DFT results

4H-SiC, defect pair of an arsenic-on-silicon substitution and hydrogen in an interstitial position, 4H polytype, charge 0, on the Si site with 4 C at 1.88 to 1.89 Å, atom: C with 4 Si at 1.86 to 1.89 Å, 2.2 Å from the defect by r2SCAN meta-GGA → Bader charge of C (ground state) -2.72 e, change in the Bader charge of C (from the perfect crystal) 0.01 e
(2×2) phase of fcc-site O on Ir(111) at 1/4 ML coverage, C atom (bonded to O and 2 C) of intact adsorbed hexafluoroacetylacetone (enol), coverage 0.98 per nm² by r2SCAN on r2SCAN+rVV10 geometries (remark: a bond of the surface opens) → Bader charge of C (ground state) 0.90 e, Bader charge of C (with the core hole, counting its charge) -0.20 e, adsorbate's gain of Bader electrons with the core hole (which overstates the charge transfer) 1.00
ZrN (space group Fm-3m), diffusion of interstitial carbon, at rest C takes a site of N and pushes that atom out, at the highest saddle for diffusion in three dimensions, C next to 4 N and 4 Zr by r2SCAN meta-GGA → Bader charge of C -1.14 e, Bader volume of C 8.6 Å³
OH-terminated α-cristobalite SiO₂(101) bearing 4.9 single Si–OH groups per square nanometer, C atom (in C11H24N3Zr; bonded to H, 2 C and Zr; one of 5 alike) of reacted ZrCp(NMe2)3 (turned into C11H24N3Zr (with H from the slab, on O)), coverage 0.61 per nm² by r2SCAN on r2SCAN+rVV10 geometries (remark: other products may be lower) → Bader charge of C (ground state) -0.22 e, Bader charge of C (with the core hole, counting its charge) -1.27 e, adsorbate's gain of Bader electrons with the core hole (which overstates the charge transfer) 0.09, range of the initial-state C 1s shifts over the like atoms (highest less lowest) 0.05 eV
a-HfO₂ with OH coverage of 6.7 nm⁻², C atom (bonded to 3 H and C; one of 4 alike) of intact adsorbed SiH3(NiPr2), coverage 0.84 per nm² by r2SCAN on r2SCAN+rVV10 geometries (remark: one small patch, and a learned potential made the glass) → Bader charge of C (ground state) 0.00 e, Bader charge of C (with the core hole, counting its charge) -1.10 e, adsorbate's gain of Bader electrons with the core hole (which overstates the charge transfer) 0.07, range of the initial-state C 1s shifts over the like atoms (highest less lowest) 0.22 eV
Si(100)-(2×1), with one OH and one H on each dimer, and every OH on the same side of the row, C atom (bonded to 3 H and Ga; one of 3 alike) of intact adsorbed GaMe3, coverage 0.85 per nm² by r2SCAN on r2SCAN+rVV10 geometries → Bader charge of C (ground state) -0.40 e, Bader charge of C (with the core hole, counting its charge) -1.23 e, adsorbate's gain of Bader electrons with the core hole (which overstates the charge transfer) 0.08, range of the initial-state C 1s shifts over the like atoms (highest less lowest) 0.24 eV
bare TiN(100) surface, C atom (bonded to 2 H and 2 C; one of 2 alike) of intact adsorbed BuSH, coverage 0.86 per nm² by r2SCAN on r2SCAN+rVV10 geometries (remark: the hole is probably overscreened in this small cell) → Bader charge of C (with the core hole, counting its charge) -1.09 e, adsorbate's gain of Bader electrons with the core hole (which overstates the charge transfer) 0.56
bare Rh(111), C atom (bonded to 3 C and Ru; C-C 1.45 to 1.51 Å, C-Ru 2.29 Å) of intact adsorbed Ru(EtCp)2, coverage 1.01 per nm² by r2SCAN on r2SCAN+rVV10 geometries (remark: partly dissociated, with a bond stretched by over 18%) → Bader charge of C (ground state) -0.09 e, Bader charge of C (with the core hole, counting its charge) -1.08 e, adsorbate's gain of Bader electrons with the core hole (which overstates the charge transfer) 0.85
bare Ru(0001), C atom (bonded to H, 2 C and Hf; one of 5 alike) of intact adsorbed HfCp(NMe2)3, coverage 0.99 per nm² by r2SCAN on r2SCAN+rVV10 geometries (remark: the hole is probably overscreened in this small cell; a charge-transfer final state, so the main line may lie higher) → Bader charge of C (with the core hole, counting its charge) -1.29 e, adsorbate's gain of Bader electrons with the core hole (which overstates the charge transfer) 0.81
pristine (0001) facet of α-phase Al₂O₃, C atom (in C4H12NSi; bonded to 3 H and N; one of 2 alike) of reacted SiMe2(NMe2)2 (split into C4H12NSi (on Al and O) and C2H6N (on Al)), coverage 0.73 per nm² by r2SCAN on r2SCAN+rVV10 geometries (remark: other products may be lower) → Bader charge of C (ground state) 0.23 e, Bader charge of C (with the core hole, counting its charge) -0.80 e, adsorbate's gain of Bader electrons with the core hole (which overstates the charge transfer) 0.10, range of the initial-state C 1s shifts over the like atoms (highest less lowest) 0.13 eV
pristine (0001) facet of β-phase Si₃N₄, C atom (bonded to H and 2 C, and to Si of the surface; one of 2 alike) of intact adsorbed pyridine, coverage 0.67 per nm² by r2SCAN on r2SCAN+rVV10 geometries (remark: the surface is metastable, as it has a lower form) → Bader charge of C (ground state) -0.67 e, Bader charge of C (with the core hole, counting its charge) -1.33 e, adsorbate's gain of Bader electrons with the core hole (which overstates the charge transfer) 0.49, range of the initial-state C 1s shifts over the like atoms (highest less lowest) 0.30 eV
Cu(111) (clean surface), C atom (bonded to 3 H and N) of intact adsorbed MeNHNH2, coverage 1.14 per nm² by r2SCAN on r2SCAN+rVV10 geometries (remark: the hole is probably overscreened in this small cell) → Bader charge of C (with the core hole, counting its charge) -0.82 e, adsorbate's gain of Bader electrons with the core hole (which overstates the charge transfer) 0.49
(110) surface of molybdenum with a 2×1 superstructure of oxygen in threefold hollows at half-monolayer coverage, C atom (bonded to O and Mo; one of 5 alike) of intact adsorbed Mo(CO)6, coverage 0.89 per nm² by r2SCAN on r2SCAN+rVV10 geometries (remark: at best metastable, as a reacted form is lower) → Bader charge of C (ground state) 0.96 e, Bader charge of C (with the core hole, counting its charge) 0.34 e, adsorbate's gain of Bader electrons with the core hole (which overstates the charge transfer) 0.82, range of the initial-state C 1s shifts over the like atoms (highest less lowest) 0.43 eV
bare NiAl(110) surface, C atom (bonded to 3 H and N; one of 3 alike) of intact adsorbed NMe3, coverage 1.08 per nm² by r2SCAN on r2SCAN+rVV10 geometries (remark: the hole is probably overscreened in this small cell) → Bader charge of C (with the core hole, counting its charge) -0.83 e, adsorbate's gain of Bader electrons with the core hole (which overstates the charge transfer) 0.32
a-InGaZnO₄ with OH coverage of 6.9 nm⁻², C atom (bonded to O and 2 C, and to O of the surface) of intact adsorbed hexafluoroacetylacetone (enol), coverage 0.86 per nm² by r2SCAN on r2SCAN+rVV10 geometries (remark: one small patch, and a learned potential made the glass; the surface is metastable, as it has a lower form; at best metastable, as a reacted form is lower; a bond of the surface opens) → Bader charge of C (ground state) 1.12 e, Bader charge of C (with the core hole, counting its charge) -0.03 e, adsorbate's gain of Bader electrons with the core hole (which overstates the charge transfer) 0.62
GaSb (space group F-43m), C on Ga's site at the intrinsic stacking fault on (111), charge +1 by r2SCAN meta-GGA → Bader charge of C (on the site nearest the fault plane) -1.11 e, distance from C to its nearest atom (on the site nearest the fault plane) 2.311 Å, Bader charge of C (far from the fault) -1.10 e, distance from C to its nearest atom (far from the fault) 2.321 Å
pristine C54 TiSi₂(001), C atom (in C4H10N; bonded to 2 H, N and C; one of 2 alike) of reacted Ta(NtBu)(NEt2)3 (split into C12H29N3Ta (on Si and Ti) and C4H10N (on Si and Ti)), coverage 0.64 per nm² by r2SCAN on r2SCAN+rVV10 geometries (remark: the thin slab distorts; the surface is metastable, as it has a lower form; other products may be lower) → Bader charge of C (ground state) 0.33 e, Bader charge of C (with the core hole, counting its charge) -0.76 e, adsorbate's gain of Bader electrons with the core hole (which overstates the charge transfer) 0.51
clean, distorted cubic TaN(100) surface, C atom (bonded to 3 H and N; one of 2 alike) of intact adsorbed SiMe3(NMe2), coverage 0.65 per nm² by r2SCAN on r2SCAN+rVV10 geometries (remark: the thin slab distorts; the surface is metastable, as it has a lower form; at best metastable, as a reacted form is lower) → Bader charge of C (ground state) 0.30 e
bare RuAl(110) surface, C atom (in C11H22HfN3; bonded to H and 2 C) of reacted HfCp(NMe2)3 (split into C11H22HfN3 (on Al and Ru) and H (on Ru)), coverage 1.00 per nm² by r2SCAN on r2SCAN+rVV10 geometries (remark: other products may be lower) → Bader charge of C (ground state) -0.14 e, Bader charge of C (with the core hole, counting its charge) -1.25 e, adsorbate's gain of Bader electrons with the core hole (which overstates the charge transfer) 0.75
bare (010) surface of NiSi (space group Pnma, b < a and b < c), C atom (bonded to 3 H and C; one of 3 alike) of intact adsorbed GaEt3, coverage 0.89 per nm² by r2SCAN on r2SCAN+rVV10 geometries (remark: the thin slab distorts; the surface is metastable, as it has a lower form; partly dissociated, with a bond stretched by over 18%; at best metastable, as a reacted form is lower) → Bader charge of C (ground state) 0.04 e, Bader charge of C (with the core hole, counting its charge) -1.11 e, adsorbate's gain of Bader electrons with the core hole (which overstates the charge transfer) 0.48, range of the initial-state C 1s shifts over the like atoms (highest less lowest) 0.39 eV